Simulation summary

Ga2Ni4CuSr4NaTe4O24 [P-1, No. 2] by r2SCAN+U (remark: the magnetic order is undecided) → maximum on-site magnetic moment 1.69 μ_B, magnetization 0.00 T, absolute spin polarisation at the Fermi level 0.00 %, energy by which FM order is favored over the best competing order -4 meV per magnetic atom